| Crystal | Symmetry | Functional | Remark | Formation enthalpy [eV/atom] |
|---|---|---|---|---|
| CaCoAgSi2 | I-4m2 | LDA | doubtful: it includes the strain energy of another functional's geometry | -0.38 |
| Zr₃Pd₂Ni₂P₄ | #6 | r2SCAN | - | -1.08 |
| Ge3Si6C | Imm2 | PET-OMAD-S (machine-learned potential) | - | 0.19 |
| Ta₃Pt₅ | #65 | r2SCAN | - | -0.63 |